We ran rev-vdW-DF2 on CHC-covered Al/Ir-terminated IrAl(110) (in-plane cell area 1.02 nm²) and found that its surface work function at 6.8 adsorbates/nm² is 3.92 eV, its mean net charge per adsorbate from Bader analysis, coverage 6.8 per nm² is -0.90 e, its surface work function at 7.8 adsorbates/nm² is 3.74 eV, its mean net charge per adsorbate from Bader analysis, coverage 7.8 per nm² is -0.79 e, its surface work function at 8.8 adsorbates/nm² is 3.82 eV and its mean net charge per adsorbate from Bader analysis, coverage 8.8 per nm² is -0.70 e.